Relaxed structures from a DFT study of Mn substituting for Ru at the Σ7 (321)[-111] symmetric tilt grain boundary in CsCl-type RuAl

They can include metastable forms and reference structures, such as a clean host or a free molecule. Learned potentials proposed many of the starting structures, and made any amorphous part.

A slab (Al90MnRu89, net moment 11.9 μB), relaxed in r2SCAN with the first 24 atoms held:
180
Lattice="8.6113 -6.4441 0 6.889 6.4441 0 0 0 36.19" pbc="T T F"
Al 6.046 -1.102 15.931
Al 11.212 -1.102 15.931
Al 7.768 5.342 15.931
Ru 3.434 -1.059 16.024
Ru 8.601 -1.059 16.024
Ru 13.768 -1.059 16.024
Ru 1.659 0.991 17.229
Ru 6.826 0.991 17.229
Ru 11.992 0.991 17.229
Al 7.652 -5.491 17.29
Al 4.207 0.953 17.29
Al 9.374 0.953 17.29
Ru 6.867 -3.093 17.421
Ru 12.033 -3.093 17.421
Ru 8.589 3.351 17.421
Al 4.282 -3.061 17.555
Al 9.449 -3.061 17.555
Al 6.005 3.383 17.555
Ru 3.332 -0.911 18.633
Ru 8.499 -0.911 18.633
Ru 13.665 -0.911 18.633
Al 5.945 -0.894 18.704
Al 11.111 -0.894 18.704
Al 7.667 5.55 18.704
Al 7.63 -5.663 6.505
Al 4.186 0.781 6.505
Al 9.353 0.781 6.505
Ru 1.624 0.767 6.578
Ru 6.791 0.767 6.578
Ru 11.957 0.767 6.578
Ru 5.246 -1.435 7.225
Ru 10.413 -1.435 7.225
Ru 6.968 5.009 7.225
Al 2.677 -1.514 7.281
Al 7.844 -1.515 7.281
Al 13.01 -1.514 7.281
Ru 8.779 -3.811 7.876
Ru 5.334 2.633 7.876
Ru 10.501 2.633 7.876
Al 6.173 -3.741 7.994
Al 11.34 -3.741 7.994
Al 7.896 2.703 7.994
Ru 3.469 0.365 8.843
Ru 8.635 0.365 8.843
Ru 13.802 0.365 8.843
Al 0.883 0.329 8.906
Al 6.05 0.329 8.906
Al 11.217 0.329 8.906
Ru 6.952 -1.952 9.628
Ru 12.119 -1.952 9.628
Al 4.36 -1.943 9.615
Al 9.527 -1.943 9.615
Al 6.082 4.501 9.615
Ru 8.674 4.492 9.628
Al 7.852 -4.229 10.344
Al 4.407 2.215 10.344
Al 9.574 2.215 10.344
Ru 10.421 -4.228 10.375
Ru 6.976 2.216 10.375
Ru 12.143 2.216 10.375
Al 2.619 -0.106 11.22
Ru 5.199 -0.102 11.215
Al 7.785 -0.106 11.22
Ru 10.366 -0.101 11.215
Al 12.952 -0.106 11.221
Ru 6.921 6.343 11.215
Ru 3.467 -2.402 12.016
Al 6.038 -2.399 12.049
Ru 8.634 -2.402 12.016
Al 11.205 -2.399 12.049
Ru 5.189 4.042 12.016
Al 7.76 4.045 12.049
Al 9.552 -4.683 12.733
Al 6.108 1.761 12.733
Al 11.275 1.761 12.733
Ru 6.962 -4.679 12.751
Ru 3.517 1.765 12.75
Ru 8.684 1.765 12.75
Ru 1.738 -0.558 13.602
Al 4.333 -0.572 13.589
Ru 6.905 -0.558 13.602
Al 9.499 -0.572 13.589
Ru 12.072 -0.558 13.602
Al 14.666 -0.572 13.589
Al 7.702 -2.863 14.444
Al 4.257 3.582 14.444
Al 9.424 3.582 14.444
Ru 5.109 -2.897 14.514
Ru 10.276 -2.897 14.514
Ru 6.832 3.547 14.515
Al 2.778 1.297 15.032
Al 7.944 1.297 15.032
Al 13.111 1.297 15.032
Ru 8.771 -5.151 15.142
Ru 5.326 1.293 15.142
Ru 10.492 1.294 15.142
Ru 8.638 -4.948 19.431
Ru 5.193 1.496 19.434
Ru 10.358 1.497 19.434
Al 2.627 1.495 19.511
Al 7.792 1.492 19.509
Al 12.959 1.494 19.508
Ru 6.79 3.755 20.148
Ru 5.067 -2.688 20.151
Al 7.638 -2.707 20.172
Ru 10.235 -2.686 20.151
Al 4.194 3.739 20.174
Al 9.359 3.738 20.169
Ru 1.688 -0.378 21.027
Al 4.283 -0.355 21.029
Ru 6.855 -0.38 21.027
Al 9.45 -0.355 21.03
Ru 12.021 -0.378 21.027
Al 14.615 -0.36 21.03
Ru 6.861 -4.512 21.832
Al 9.446 -4.521 21.831
Ru 3.42 1.938 21.837
Al 6.006 1.925 21.843
Ru 8.584 1.937 21.831
Al 11.168 1.921 21.84
Ru 3.398 -2.216 22.569
Al 5.97 -2.22 22.578
Ru 8.567 -2.212 22.575
Al 11.143 -2.214 22.589
Ru 5.123 4.224 22.578
Al 7.691 4.223 22.577
Ru 8.578 -6.359 23.434
Al 2.555 0.077 23.413
Ru 5.138 0.09 23.43
Al 7.725 0.086 23.417
Ru 10.299 0.084 23.436
Al 12.881 0.07 23.417
Ru 10.301 -4.068 24.196
Al 7.727 -4.037 24.202
Al 4.288 2.401 24.226
Ru 6.864 2.381 24.223
Al 9.447 2.39 24.205
Ru 12.026 2.377 24.213
Al 4.254 -1.763 24.963
Ru 6.839 -1.754 24.975
Al 9.428 -1.769 24.996
Ru 12.005 -1.768 25.007
Al 5.97 4.671 24.983
Ru 8.557 4.678 24.973
Ru 3.437 0.549 25.8
Ru 8.594 0.547 25.813
Al 11.187 0.539 25.848
Al 0.872 0.551 25.844
Al 6.028 0.561 25.85
Ru 13.775 0.557 25.791
Al 11.137 -3.626 26.546
Al 6.009 -3.604 26.587
Ru 8.587 -3.622 26.591
Al 7.729 2.836 26.614
Ru 10.314 2.845 26.574
Ru 5.118 2.844 26.676
Al 2.542 -1.307 27.296
Ru 5.131 -1.312 27.337
Al 7.7 -1.343 27.303
Al 12.901 -1.248 27.298
Ru 6.857 5.148 27.346
Ru 10.309 -1.336 27.438
Al 7.773 -5.448 28.208
Al 4.365 0.942 28.158
Al 9.532 1.058 28.172
Ru 1.806 1.034 28.338
Ru 6.972 0.964 28.343
Ru 12.115 1.02 28.282
Al 4.314 -3.156 28.919
Al 9.357 -3.179 28.936
Ru 6.849 -3.117 28.983
Al 6.137 3.3 28.96
Ru 8.647 3.368 28.989
Mn 12.053 -3.093 29.055
Ru 3.277 -0.892 29.64
Ru 8.448 -0.83 29.624
Ru 13.594 -0.967 29.662
Al 5.833 -0.896 29.699
Al 7.566 5.6 29.688
Al 11.013 -0.678 29.761

A slab (Al90MnRu89, net moment 11.5 μB), relaxed in r2SCAN with the first 24 atoms held:
180
Lattice="8.6113 -6.4441 0 6.889 6.4441 0 0 0 36.19" pbc="T T F"
Al 6.046 -1.102 15.931
Al 11.212 -1.102 15.931
Al 7.768 5.342 15.931
Ru 3.434 -1.059 16.024
Ru 8.601 -1.059 16.024
Ru 13.768 -1.059 16.024
Ru 1.659 0.991 17.229
Ru 6.826 0.991 17.229
Ru 11.992 0.991 17.229
Al 7.652 -5.491 17.29
Al 4.207 0.953 17.29
Al 9.374 0.953 17.29
Ru 6.867 -3.093 17.421
Ru 12.033 -3.093 17.421
Ru 8.589 3.351 17.421
Al 4.282 -3.061 17.555
Al 9.449 -3.061 17.555
Al 6.005 3.383 17.555
Ru 3.332 -0.911 18.633
Ru 8.499 -0.911 18.633
Ru 13.665 -0.911 18.633
Al 5.945 -0.894 18.704
Al 11.111 -0.894 18.704
Al 7.667 5.55 18.704
Al 7.631 -5.663 6.506
Al 4.187 0.781 6.506
Al 9.353 0.781 6.506
Ru 1.624 0.766 6.578
Ru 6.791 0.767 6.578
Ru 11.958 0.767 6.578
Ru 5.246 -1.435 7.225
Ru 10.413 -1.435 7.225
Ru 6.968 5.009 7.225
Al 2.677 -1.515 7.281
Al 7.843 -1.515 7.281
Al 13.01 -1.515 7.281
Ru 8.779 -3.811 7.876
Ru 5.334 2.633 7.876
Ru 10.501 2.633 7.876
Al 6.173 -3.742 7.994
Al 11.34 -3.742 7.994
Al 7.896 2.702 7.994
Ru 3.468 0.365 8.843
Ru 8.635 0.365 8.843
Ru 13.802 0.365 8.843
Al 0.883 0.329 8.906
Al 6.05 0.329 8.906
Al 11.217 0.329 8.906
Ru 6.952 -1.952 9.628
Ru 12.119 -1.952 9.628
Al 4.36 -1.943 9.615
Al 9.527 -1.943 9.615
Al 6.082 4.501 9.615
Ru 8.674 4.492 9.628
Al 7.852 -4.229 10.344
Al 4.407 2.215 10.344
Al 9.574 2.215 10.344
Ru 10.421 -4.228 10.375
Ru 6.976 2.216 10.375
Ru 12.143 2.216 10.375
Al 2.619 -0.106 11.221
Ru 5.199 -0.101 11.215
Al 7.785 -0.106 11.221
Ru 10.366 -0.101 11.215
Al 12.952 -0.106 11.22
Ru 6.921 6.343 11.215
Ru 3.467 -2.402 12.016
Al 6.038 -2.399 12.049
Ru 8.634 -2.402 12.016
Al 11.205 -2.399 12.049
Ru 5.189 4.042 12.016
Al 7.76 4.045 12.049
Al 9.552 -4.683 12.733
Al 6.108 1.761 12.733
Al 11.275 1.761 12.733
Ru 6.961 -4.679 12.75
Ru 3.517 1.765 12.751
Ru 8.684 1.765 12.75
Ru 1.738 -0.558 13.602
Al 4.332 -0.572 13.589
Ru 6.905 -0.558 13.602
Al 9.499 -0.572 13.589
Ru 12.071 -0.558 13.602
Al 14.666 -0.571 13.589
Al 7.702 -2.862 14.444
Al 4.257 3.581 14.445
Al 9.424 3.582 14.444
Ru 5.109 -2.897 14.514
Ru 10.276 -2.897 14.514
Ru 6.831 3.547 14.514
Al 2.777 1.297 15.032
Al 7.945 1.297 15.031
Al 13.111 1.297 15.032
Ru 8.77 -5.15 15.141
Ru 5.326 1.293 15.142
Ru 10.493 1.294 15.141
Ru 8.64 -4.95 19.434
Ru 5.196 1.494 19.433
Ru 10.361 1.497 19.431
Al 2.628 1.494 19.508
Al 7.794 1.493 19.51
Al 12.96 1.491 19.513
Ru 5.066 -2.689 20.15
Ru 10.233 -2.689 20.15
Ru 6.787 3.756 20.149
Al 7.632 -2.71 20.159
Al 4.192 3.738 20.171
Al 9.358 3.736 20.168
Ru 1.689 -0.38 21.024
Al 4.284 -0.358 21.033
Ru 6.856 -0.378 21.031
Al 9.452 -0.355 21.027
Ru 12.023 -0.381 21.026
Al 14.614 -0.359 21.03
Ru 6.866 -4.508 21.839
Al 9.454 -4.523 21.841
Ru 3.422 1.935 21.829
Al 6.006 1.923 21.843
Ru 8.586 1.934 21.834
Al 11.172 1.919 21.841
Ru 3.391 -2.221 22.573
Al 5.966 -2.213 22.579
Ru 8.553 -2.22 22.552
Al 11.136 -2.219 22.585
Ru 5.118 4.225 22.574
Al 7.684 4.221 22.568
Ru 8.577 -6.358 23.429
Al 2.555 0.084 23.409
Ru 5.136 0.09 23.439
Al 7.727 0.083 23.434
Ru 10.301 0.083 23.428
Al 12.882 0.073 23.42
Ru 10.312 -4.065 24.215
Al 7.739 -4.043 24.23
Al 4.283 2.407 24.21
Ru 6.864 2.381 24.217
Al 9.45 2.375 24.221
Ru 12.038 2.388 24.208
Al 9.391 -1.782 24.912
Al 4.252 -1.78 24.968
Ru 6.829 -1.759 24.99
Ru 11.967 -1.753 25.029
Al 5.962 4.681 24.971
Ru 8.55 4.678 24.954
Ru 3.449 0.53 25.798
Ru 13.764 0.548 25.805
Al 0.859 0.564 25.835
Al 11.211 0.585 25.804
Ru 8.636 0.496 25.862
Al 6.045 0.555 25.858
Al 11.202 -3.669 26.584
Al 6.015 -3.601 26.614
Ru 8.637 -3.559 26.628
Ru 5.155 2.843 26.587
Al 7.736 2.827 26.6
Ru 10.318 2.833 26.593
Al 2.505 -1.333 27.256
Al 7.592 -1.327 27.333
Al 12.927 -1.317 27.322
Ru 6.861 5.148 27.338
Ru 5.061 -1.282 27.376
Mn 10.243 -1.327 27.413
Al 7.774 -5.43 28.177
Al 4.359 1.08 28.204
Al 9.49 1.105 28.246
Ru 1.805 0.944 28.311
Ru 12.066 0.946 28.263
Ru 6.948 1.014 28.326
Al 4.34 -3.205 28.935
Ru 11.977 -3.045 28.932
Al 6.007 3.31 28.939
Al 9.443 -3.296 29.047
Ru 6.879 -3.138 28.993
Ru 8.615 3.4 28.994
Ru 8.62 -0.924 29.548
Ru 3.305 -0.912 29.596
Al 5.962 -0.886 29.669
Ru 13.652 -0.859 29.658
Al 7.553 5.601 29.7
Al 11.109 -0.826 29.803
